Computed values

HSE06+SOC run on SrGa2S4 (Cccm), holes finished: Seebeck coefficient at 600 K (doping 1e+18 per cm³) = 702 μV/K, Seebeck coefficient at 600 K (doping 1e+19 per cm³) = 504 μV/K, Seebeck coefficient at 600 K (doping 1e+20 per cm³) = 307 μV/K, Seebeck coefficient at 600 K (doping 1e+21 per cm³) = 120 μV/K